DFT results

| Compound | Symmetry | Functional | Result |
|---|---|---|---|
| GaZn<sub>3</sub>Pd<sub>3</sub>Ba<sub>3</sub>Si<sub>2</sub> | Cm, #8 | HSE06 hybrid DFT | density of states within about 0.4 eV of the Fermi level 0.408 states/eV per atom |
| TiZr<sub>2</sub>Te<sub>6</sub> | R-3, #148 | rVV10 | density of states within about 0.4 eV of the Fermi level 0.485 states/eV per atom; highest zone-centre vibration of the computed cell 217.8 cm⁻¹ |
| Cu3Au-type SnPt<sub>3</sub> | - | HISS | density of states within about 0.4 eV of the Fermi level 0.228 states/eV per atom; highest zone-centre vibration of the computed cell 188.4 cm⁻¹ |
| Al<sub>3</sub>Ga<sub>4</sub>N<sub>5</sub>AsP | Cm, #8 | HSE06 hybrid DFT | density of states within about 0.4 eV of the Fermi level 0.038 states/eV per atom |
| Sr2Sn2AsP | Pm | DFT (PBEsol) | density of states within about 0.4 eV of the Fermi level 0.418 states/eV per atom; highest zone-centre vibration of the computed cell 262.5 cm⁻¹ |
| RuAl | P4/mmm, #123 | r2SCAN+SOC | density of states within about 0.4 eV of the Fermi level 0.725 states/eV per atom |
| Pd<sub>2</sub>LaBaP<sub>2</sub> | C2/m, #12 | HISS | density of states within about 0.4 eV of the Fermi level 0.205 states/eV per atom |
| Ti<sub>3</sub>Ta<sub>2</sub>HfN<sub>6</sub> | P-6m2, #187 | HSE06 hybrid DFT | density of states within about 0.4 eV of the Fermi level 0.279 states/eV per atom |